When a (100) slab of calcium nickel germanide (CaNiGe) (P4/nmm) (6.2 Å thick film) is calculated with r²SCAN, the mean NN distance is 2.523 angstrom, the height difference between the highest and lowest nuclei in the film is 4.561 angstrom and the shortest interatomic contact is 2.310 angstrom. When a chlorine substitutional on selenium in Ag3AsSe4 (P-43m) (1 out of 16) is calculated with HSE (remark: doubtful: the run may have ended in a false, metastable or unconverged electronic or spin state), the density of states within about 0.4 eV of the Fermi energy is 0.286 states/eV per atom. When a neutral B vacancy in CsBC4N4 (C2/c) (40-atom cell, from the pure elements) is calculated with r2SCAN+rVV10, the defect formation enthalpy ΔHf is 4.17 eV. When Ge4SeTe3 (P2/c) is calculated with GGA-PBEsol, the calculated bandgap energy is 0.21 eV. When MnGeCl4 (C2/m) is calculated with HSE, the directional harmonic mean hole mass ⟨1/mh*⟩⁻¹ is 1.548 m_0 and the maximum local spin moment is 4.613 μB. We ran r²SCAN on a lithium substitutional on palladium in platinum palladium aluminum germanide (PtPd3Al3Ge) (R3) (1 out of 12) and found that its ΔE_sub is 1.12 eV. We ran LDA on a neutral gallium vacancy (site 3 of 4) in ordered GaSe0.75S0.25 (Pmc21) (vs. pure elements, 32 atoms/cell) (remark: doubtful: it includes the strain energy of another functional's geometry) and found that its defect formation enthalpy ΔHf is 2.53 eV. We ran vdW-DF-C09 on a germanium substitutional on sulfur (site 3 of 4) in 6R-tantalum disulphide (1 out of 16) and found that its density of states within about 0.4 eV of the Fermi energy is 0.522 states/eV per atom. When a neutral Pt vacancy in Sc2PtSn (P21/m) (32-atom cell, from the pure elements) is calculated with r²SCAN, the defect formation enthalpy ΔHf is 3.49 eV. We ran MS-B86bl on S substituting for Se in rock-salt MgSe (Fm-3m) (1 in 27) (remark: doubtful: it includes the strain energy of another functional's geometry) and found that its ΔE_sub is -0.28 eV. We ran HSE on a (11-20) slab of strontium ruthenium aluminum oxide (SrRuAlO6) (P312) (10.0 Å thick film) and found that its maximum local spin moment is 1.086 μB. When the Sc7Ge2Te2 (010) surface (Imm2) (13.7 Å thick film) is calculated with BEEF-vdW, the density of states within about 0.2 eV of the Fermi energy is 1.165 states/eV per atom. When GaIn5N4Sb2 (Cm) is calculated with r²SCAN, the density of states within about 0.4 eV of the Fermi energy is 0.126 states/eV per atom. When a (110) slab of VPt intermetallic (P4/mmm) (17.0 Å thick film) is calculated with HSE (remark: doubtful: it includes the strain energy of another functional's geometry), the surface energy σ is 2.99 J/m^2. When a silver substitutional on platinum (next to 1 Au, 10 Pt and 1 Sn) in Pt4AuSn intermetallic (P21/m) (1 out of 16) is calculated with GGA-PBEsol, the density of states within about 0.4 eV of the Fermi energy is 0.510 states/eV per atom. When a neutral Si vacancy (next to 2 Si, 2 Ti and 2 V) in TiTa2VSi8 (C2) (36-atom cell) is calculated with GGA-PBEsol, the density of states within about 0.4 eV of the Fermi energy is 0.420 states/eV per atom.